First-principles data

We ran r2SCAN+rVV10 on a vacuum-separated Hf0.5Zr0.5O2 (111) slab containing 8 cation planes and constructed from the non-centrosymmetric orthorhombic structure (space group Pca2_1) (polar c axis, layer-by-layer Hf/Zr ordering, OH⁻ and H⁺ adsorbed on the positive and negative faces respectively, each at 1 per 45 Å²) (remark: not checked against measurements) and found that its surface stress along the 7.14 Å cell edge (tensile positive) is 5.42 N/m, its diagonal component of the surface stress tensor perpendicular to the 7.14 Å lattice vector (tension taken as positive) is 2.94 N/m and its magnitude of the surface shear stress along the 7.14 Å cell edge is 0.14 N/m.